Simulation summary

- NbTi5Si6 in Immm, no. 71, neutral Ti monovacancy (site 2 of 3), 24-atom supercell, elemental reference states: HSE06 (remark: doubtful: it includes the strain energy of another functional's geometry) formation energy 2.14 eV
- Ti4GaC2 in Cmcm, no. 63, neutral Ti monovacancy (4-fold site), 42-atom supercell, elemental reference states: r2SCAN formation energy 6.46 eV
- Ba2AgCu in P-1, no. 2, neutral Ba monovacancy (7-fold site), 32-atom supercell, elemental reference states: r2SCAN formation energy 1.61 eV
- Pt9Sn2Sb in P4/mmm, no. 123, neutral N at an interstitial site, 24-atom supercell, elemental reference states: PET-OMat-S (machine-learned potential) formation energy 3.69 eV
- Sn2PtS5Se, neutral Sn monovacancy (next to 5 S and 1 Se) in a sheet, 27-atom supercell, elemental reference states: r2SCAN formation energy 4.20 eV
- Ta8Mo in I4/mmm, no. 139, neutral N at an interstitial site, 27-atom supercell, elemental reference states: PBEsol (remark: doubtful) formation energy -2.62 eV
- Cs2ZnS2 in Ibam, neutral O interstitial, 30-atom cell, from the pure elements: MACE-MPA-0+D3(BJ) (machine-learned potential) formation energy -1.26 eV
- NbCo6Al5 in Cmmm, neutral Co vacancy (next to 6 Al, 6 Co and 2 Nb), 36-atom cell, from the pure elements: MACE-MPA-0 (machine-learned potential) formation energy 1.05 eV
- In2NP in Cm, no. 8, neutral In monovacancy (site 5 of 6), 36-atom supercell, elemental reference states: WC (remark: doubtful: it includes the strain energy of another functional's geometry) formation energy 5.11 eV
- MgSe2 in R-3m, no. 166, neutral Mg-on-Se antisite, in the selenium-rich limit, using a cell of 24 atoms: HSE06 (remark: doubtful: it includes the strain energy of another functional's geometry) formation energy 4.44 eV
- InGaN2 in Pc, neutral Ga vacancy (site 1 of 2), 32-atom cell, from the pure elements: HSE06 (remark: doubtful: it includes the strain energy of another functional's geometry) formation energy 7.71 eV
- ordered BaIn0.5Ga1.5 in Fmmm, no. 69, neutral In monovacancy, 24-atom supercell, elemental reference states: optB88-vdW (remark: doubtful: it includes the strain energy of another functional's geometry) formation energy 1.40 eV